When a neutral W vacancy in ordered W₀.₅Mo₀.₅RhCo₂ [Amm2] (32-atom cell) is calculated with r2SCAN+rVV10, the mean density of states in a window of roughly ±0.4 eV centred on E_F is 0.809 states/eV per atom, the spin polarization P close to the Fermi level is -27.33 %, the net spin magnetic moment per cell is 18.21 Bohr magnetons and the largest local spin magnetic moment μ_spin is 1.648 Bohr magnetons. We ran PBEsol on F-site Cl in AgTeF₆ [P3̄1c] (1 in 24) (remark: doubtful: a label or description may not fit the structure that was computed) and found that its average distance from the dopant site to its nearest neighbor is 2.388 angstrom. We ran PBEsol on Zn₅Mn₂(100) [C2/c] (11.7 Å film) (remark: not the ground state) and found that its magnetization M is 0.80 Bohr magnetons per atom. When AgTeSe4 [P2/c] is calculated with HSE06, the mean density of states in a window of roughly ±0.4 eV centred on E_F is 0.335 states/eV per atom. When vacancy-ordered double perovskite SnRb₂Br₆ is calculated with r2SCAN, the average electronic part of the relative permittivity is 3.210, the long-wavelength refractive index n_∞ averaged over polarisation directions is 1.792 and the n_e − n_o is 0.000. We ran PBEsol on a neutral Sn vacancy (site 1 of 3) in ordered Sn₀.₂₅Si₀.₇₅ [Pm] (24-atom cell) and found that its mean density of states in a window of roughly ±0.4 eV centred on E_F is 0.188 states/eV per atom. We ran r2SCAN+rVV10 on a neutral S vacancy (site 4 of 7) in SnPt₃SeS₇ [Cm] (24-atom cell, from the pure elements) and found that its E_form is 2.42 eV. We ran PET-MAD-S 1.6 (machine-learned potential) on a neutral Sb vacancy in Ti2TaSb [P42/mmc] (32-atom cell, from the pure elements) and found that its E_form is 4.74 eV. We ran r2SCAN+rVV10 on As-site Sb (site 4 of 6) in BaAs₂ [Pc] (1 in 24) and found that its energy of substitution is 0.26 eV. When the (001) surface of Nb2Sn [I4/mmm] (9.1 Å film) is calculated with HISS (remark: doubtful: it includes the strain energy of another functional's geometry), the specific surface energy is 3.37 J m-2. When Pd₂Co₃Fe(112̄0) [P3m1] (5.2 Å film) is calculated with r2SCAN, the electron work function is 4.39 eV. When the (100) surface of Cs2ZrCl4Br2 [C2/m] (12.8 Å film) is calculated with r2SCAN+SOC (remark: doubtful: it includes the strain energy of another functional's geometry), the specific surface energy is 0.11 J m-2.